HISS predicts that YGaI$_{4}$ (C2/m) (remark: doubtful) has a m$_{e}$* of 0.78 mₑ. r²SCAN+D3(BJ) predicts that a two-dimensional crystal of HgTeCl (P-1) (2 ML) has a m$_{e}$* of 0.26 mₑ. LDA predicts that RbNbI6 (R-3) (remark: doubtful) has a m$_{e}$* of 0.62 mₑ. r²SCAN predicts that Li$_{2}$HgSiSe$_{4}$ (I-42m) has a m$_{e}$* of 0.19 mₑ. r²SCAN predicts that Cd$_{6}$Te$_{5}$Se (Cm) has a m$_{e}$* of 0.09 mₑ. GGA-PBEsol predicts that Cs2Ag4BrCl5 (Amm2) has a m$_{e}$* of 0.41 mₑ. LDA gives Sn2ZrF8 (C2/m) (remark: doubtful) a m$_{e}$* of 1.21 mₑ. rSCAN predicts that SrAgO$_{2}$ (C2/m) has a m$_{e}$* of 0.49 mₑ. r²SCAN+D4 gives LaAgOSe (P4/nmm) a m$_{e}$* of 0.30 mₑ. GAM predicts that Pb$_{5}$SSe$_{2}$Te$_{2}$ (I4mm) has a m$_{e}$* of 0.67 mₑ. HSEsol predicts that Cs2ZrCl4Br2 (C2/m) (remark: doubtful) has a m$_{e}$* of 2.23 mₑ. r²SCAN+D3(BJ) gives a two-dimensional crystal of SiSe (Cmc2$_{1}$) (layer number N = 1) a m$_{e}$* of 0.38 mₑ. GGA-PBEsol predicts that Rb$_{3}$TaS$_{2}$Se$_{2}$ (Fmm2) has a m$_{e}$* of 1.03 mₑ. r²SCAN gives MgCd$_{3}$Se$_{3}$Te (P3m1) a m$_{e}$* of 0.13 mₑ. GGA-PBEsol predicts that Na3LiCu2As2 (Pm) has a m$_{e}$* of 0.27 mₑ. LAK predicts that Pb$_{3}$Zr$_{2}$SnO$_{9}$ (Cm) has a m$_{e}$* of 0.38 mₑ.